Simulation summary

## α-cristobalite SiO2(101) with 4.9 single silanols per nm², band of the O-H stretch of weakly hydrogen-bonded OH bonded to Si (2 modes per cell) at the reacting site before the step O-SiMe3* + [AlMe2(OiPr)]2 → O-Al2Me3(OiPr)2* + SiMe4 (earlier: SiMe3(NMe2) binds at O-H and loses NMe2 as HNMe2), 1.6 nm² cell
r2SCAN+rVV10 results
remark: such values missed their lab check in r2SCAN+rVV10
lowest harmonic normal-mode frequency within the band: 3742 cm⁻¹
ω_harm (highest mode of the band): 3760 cm⁻¹

## Si0.5Ge0.5(001)-(2×1) with all other surface sites capped by H, band of the rock of GeH3 bonded to Si (mixed with the motion of the slab's own bonds; 4 modes per cell) at the reacting site after the step Ge2H6(g) → GeH3* + GeH3* (at the two atoms of one dimer (bare Si and bare Si)), 2.5 nm² per periodic cell
r2SCAN+rVV10 results
remark: the product may have lower forms
lowest harmonic normal-mode frequency within the band: 462 cm⁻¹
ω_harm (highest mode of the band): 487 cm⁻¹

## amorphous HfO2 with 6.7 OH per nm², band of the bend of OH bonded to two Hf (the 3rd highest in wavenumber of 5 such; 2 modes per cell) at the reacting site after the step O-H* + O-HfCl3* → (O)2HfCl2* + HCl (earlier: HfCl4 binds at O-H and loses Cl as HCl), 1.2 nm² cell
r2SCAN+rVV10 results
remark: such values missed their lab check in r2SCAN+rVV10; one small patch, and a learned potential made the glass; the product may have lower forms
lowest harmonic normal-mode frequency within the band: 793 cm⁻¹
ω_harm (highest mode of the band): 800 cm⁻¹
vibrational wavenumber (harmonic, probing field normal to the surface): 800 cm⁻¹

## Si(100)-(2×1), with one H on each dimer atom, band of the symmetric C-H stretch of CH2 bonded to C and N (3 modes per cell) at the reacting site after the step Si-H* + Hf(NEt2)4 → Si-Hf(NEt2)3* + HNEt2, 1.2 nm² cell
r2SCAN+rVV10 results
remark: the product may have lower forms
lowest harmonic normal-mode frequency within the band: 2921 cm⁻¹
ω_harm (highest mode of the band): 2932 cm⁻¹

## amorphous InGaZnO4 with 6.9 OH/nm², band of the antisymmetric C-H stretch of CH3 bonded to C (4 modes per cell) at the reacting site before the step O-AlMe(OiPr)* + H2O → O-Al(OH)(OiPr)* + CH4 (earlier: AlMe2(OiPr) monomer binds at O-H and loses Me as CH4), 1.2 nm² per periodic cell
r2SCAN+rVV10 results
remark: such values missed their lab check in r2SCAN+rVV10; one small patch, and a learned potential made the glass
lowest harmonic normal-mode frequency within the band: 3077 cm⁻¹
ω_harm (highest mode of the band): 3107 cm⁻¹

## β-Si3N4(0001) (NH2: 6.0 nm⁻², NH: 6.0 nm⁻²), band of the scissor of NH2 bonded to Hf and Si (2 modes per cell) at the reacting site after the step N-H* + N-Hf(NH2)3* → (N)2Hf(NH2)2* + NH3 (earlier: HfCl4 binds at N-H and loses Cl as HCl, then NH3 replaces the grafted group's Cl with NH2, releasing HCl (three times)), 1.5 nm² per periodic cell
r2SCAN+rVV10 results
remark: such values missed their lab check in r2SCAN+rVV10; the product may have lower forms
lowest harmonic normal-mode frequency within the band: 1553 cm⁻¹
ω_harm (highest mode of the band): 1568 cm⁻¹
vibrational wavenumber (harmonic, probing field normal to the surface): 1565 cm⁻¹
harmonic wavenumber ν̃ probed by an in-plane electric field: 1557 cm⁻¹

## bare molybdenum (110) substrate, band of the in-plane vibration of H bonded to three Mo (mixed with the up-and-down vibration of H bonded to three Mo; 2 modes per cell) at the reacting site after the step OH* → O* + H* (earlier: OH is adsorbed alone), 1.1 nm² per periodic cell
r2SCAN+rVV10 results
remark: such values missed their lab check in r2SCAN+rVV10; the product may have lower forms
lowest harmonic normal-mode frequency within the band: 788 cm⁻¹
ω_harm (highest mode of the band): 820 cm⁻¹

## bare Ru(0001), band of the torsion of CH3 bonded to N (6 modes per cell) at the reacting site after the step Ti(NMe2)4 → Ti(NMe2)3* + NMe2*, 1.0 nm² cell
r2SCAN+rVV10 results
remark: such values missed their lab check in r2SCAN+rVV10; the product may have lower forms
lowest harmonic normal-mode frequency within the band: 300 cm⁻¹
ω_harm (highest mode of the band): 377 cm⁻¹

## 4H-SiC(0001) passivated with one OH group per surface silicon, band of the Si-O stretch of OH bonded to Si (3 modes per cell) at the reacting site before the step O-H* + SiMe3(NMe2) → O-SiMe3* + HNMe2, 1.0 nm² per periodic cell
r2SCAN+rVV10 results
remark: an idealized termination
lowest harmonic normal-mode frequency within the band: 848 cm⁻¹
ω_harm (highest mode of the band): 881 cm⁻¹
vibrational wavenumber (harmonic, probing field normal to the surface): 880 cm⁻¹
harmonic wavenumber ν̃ probed by an in-plane electric field: 872 cm⁻¹

## hydroxylated α-Al2O3(0001) slab bearing 15.3 bridging OH per square nanometer of surface, band of the rock of CH3 bonded to Si (the 2nd highest in wavenumber of 3 such; 2 modes per cell) at the reacting site before the step O-SiMe3* + AlMe3 → O-AlMe2* + SiMe4 (earlier: SiMe3(NMe2) binds at O-H and loses NMe2 as HNMe2), 1.4 nm² per periodic cell
r2SCAN+rVV10 results
remark: such values missed their lab check in r2SCAN+rVV10
lowest harmonic normal-mode frequency within the band: 758 cm⁻¹
ω_harm (highest mode of the band): 763 cm⁻¹

## Si0.75Ge0.25(001)-(2×1) with all other surface sites capped by H, band of the rock of SiH3 bonded to Si (mixed with the motion of the slab's own bonds; 4 modes per cell) at the reacting site after the step Si2H6(g) → SiH3* + SiH3* (at the two atoms of one dimer (bare Si and bare Si)), 2.4 nm² per periodic cell
r2SCAN+rVV10 results
remark: the product may have lower forms
lowest harmonic normal-mode frequency within the band: 512 cm⁻¹
ω_harm (highest mode of the band): 529 cm⁻¹

## (OH + H)/AlN(10-10) at full coverage (one OH atop each surface Al, one H atop each surface N), band of the rock of CH3 bonded to Si (mixed with the bend of OH bonded to Al; the higher in wavenumber of 2 such; 4 modes per cell) at the reacting site after the step O-H* + SiMe3(NMe2) → O-SiMe3* + HNMe2, 0.9 nm² per periodic cell
r2SCAN+rVV10 results
remark: the product may have lower forms
lowest harmonic normal-mode frequency within the band: 850 cm⁻¹
ω_harm (highest mode of the band): 868 cm⁻¹
vibrational wavenumber (harmonic, probing field normal to the surface): 867 cm⁻¹
harmonic wavenumber ν̃ probed by an in-plane electric field: 853 cm⁻¹

## bare iridium (111) substrate, band of the antisymmetric Si-C stretch of CH3 bonded to Si (mixed with the rock of CH3 bonded to Si; 2 modes per cell) at the reacting site before the step SiMe3* → SiMe2* + Me* (earlier: SiMe3(NMe2) dissociates at its bond to NMe2), 1.0 nm² per periodic cell
r2SCAN+rVV10 results
remark: such values missed their lab check in r2SCAN+rVV10
lowest harmonic normal-mode frequency within the band: 656 cm⁻¹
ω_harm (highest mode of the band): 676 cm⁻¹

## bare copper (100) substrate, band of the rock of CH3 bonded to Si (the higher in wavenumber of 2 such; 3 modes per cell) at the reacting site after the step SiMe3(NMe2) → SiMe3* + NMe2*, 1.0 nm² per periodic cell
r2SCAN+rVV10 results
remark: such values missed their lab check in r2SCAN+rVV10; the product may have lower forms
lowest harmonic normal-mode frequency within the band: 825 cm⁻¹
ω_harm (highest mode of the band): 842 cm⁻¹

## hydroxylated cubic bixbyite In2O3(111) at a bridging OH coverage of 3.4 per nm², band of the rock of CH3 bonded to Si (mixed with the antisymmetric Si-C stretch of CH3 bonded to Si; the 3rd highest in wavenumber of 3 such; 2 modes per cell) at the reacting site after the step O-H* + SiMe3(NMe2) → O-SiMe3* + HNMe2, 1.8 nm² per periodic cell
r2SCAN+rVV10 results
remark: such values missed their lab check in r2SCAN+rVV10; noisy force constants; the product may have lower forms
lowest harmonic normal-mode frequency within the band: 664 cm⁻¹
ω_harm (highest mode of the band): 670 cm⁻¹

## (111) face of germanium with one hydrogen atom chemisorbed on each outermost atom, band of the bend of GeH bonded to three Ge (10 modes per cell) at the reacting site before the step Ge-H* + MoO2Cl2 → Ge-MoO2Cl* + HCl, 1.2 nm² per periodic cell
r2SCAN+rVV10 results
lowest harmonic normal-mode frequency within the band: 563 cm⁻¹
ω_harm (highest mode of the band): 577 cm⁻¹

## hydroxylated monoclinic ZrO2(001) (bridging OH density 7.5 nm⁻²), band of the bend of OH bonded to two Zr (the 3rd highest in wavenumber of 3 such; 3 modes per cell) at the reacting site before the step O-H* + MoO2Cl2 → O-MoO2Cl* + HCl, 1.1 nm² per periodic cell
r2SCAN+rVV10 results
remark: such values missed their lab check in r2SCAN+rVV10; less sure, as it couples to atoms that were held
lowest harmonic normal-mode frequency within the band: 572 cm⁻¹
ω_harm (highest mode of the band): 594 cm⁻¹

## bare tungsten (110) substrate, band of the C-C stretch of CH bonded to two C and W (mixed with the bend of CH bonded to two C and three W; the lower in wavenumber of 2 such; 2 modes per cell) at the reacting site after the step RuCp2 → Ru(C5H5)* + C5H5*, 1.1 nm² per periodic cell
r2SCAN+rVV10 results
remark: such values missed their lab check in r2SCAN+rVV10; the product may have lower forms
lowest harmonic normal-mode frequency within the band: 924 cm⁻¹
ω_harm (highest mode of the band): 957 cm⁻¹